Simulation summary

r²SCAN+rVV10 run on perovskite-phase BaTiO₃, (001) thin film commensurately strained to SrMoO₃, film space group Cm (remark: not checked against measurements) finished: effective coordination number (ECN) of titanium = 5.2, Δr_max(Ti) from the ideal site = 0.18 Å, Δr_max(O) from the ideal site = 0.04 Å
r²SCAN+rVV10 run on perovskite-type SrTiO₃ co-doped on the Ti sublattice with 1 Mg and 1 W per 4 formula units, lowest-energy arrangement identified, zero stress, space group P1̄ (remark: not checked against measurements; its symmetry isn't settled) finished: effective coordination number (ECN) of titanium = 5.9, Δr_max(Ti) from the ideal site = 0.00 Å, mean bond distance around Mg = 2.057 Å, shortest bond distance involving magnesium = 2.050 Å, effective coordination number (ECN) of magnesium = 6, Δr_max(Mg) from the ideal site = 0.00 Å